First-principles data

r²SCAN+rVV10 gives Cu2ZnNiTe4 (I-42m) a mean Bader basin volume (Cu) of 16.3 Å³, a mean Bader basin volume (Zn) of 16.8 Å³, a mean Bader basin volume (Ni) of 15.6 Å³ and a mean Bader basin volume (Te) of 33.8 Å³.
r2SCAN meta-GGA gives Cu6OF11 (P1) a mean Bader basin volume (Cu) of 8.9 Å³, a mean Bader basin volume (O) of 12.6 Å³ and a mean Bader basin volume (F) of 12.3 Å³.